Q: What does DFT-r2SCAN give for KLiPb2Te3 (space group No. 160) (remark: without LO-TO splitting)?
A: The ω_max(Γ) is 340 cm^-1.

Q: What does DFT-r2SCAN give for ZnAu(CN)3 (space group No. 39) (remark: without LO-TO splitting)?
A: The ω_max(Γ) is 2284 cm^-1.

Task: estimate the DFT-r2SCAN result for BaCa2PN (space group No. 9) (remark: without LO-TO splitting).
Answer: ω_max(Γ) 424 cm^-1

Task: estimate the r2SCAN+rVV10 result for Zn2(TeO3)Cl2 (space group P21/m) (remark: without LO-TO splitting).
Answer: ω_max(Γ) 754 cm^-1

Task: estimate the DFT-r2SCAN result for RbHClF (space group No. 160) (remark: without LO-TO splitting).
Answer: ω_max(Γ) 2474 cm^-1

Q: What does r2SCAN+rVV10 give for NbO2(ClO2) (space group No. 9) (remark: without LO-TO splitting)?
A: The ω_max(Γ) is 970 cm^-1.

Task: estimate the r2SCAN+rVV10 result for BaPbHf2S6 (space group No. 31) (remark: without LO-TO splitting).
Answer: ω_max(Γ) 429 cm^-1

Task: estimate the DFT-r2SCAN result for KNO3 (space group R3m) (remark: without LO-TO splitting).
Answer: ω_max(Γ) 1372 cm^-1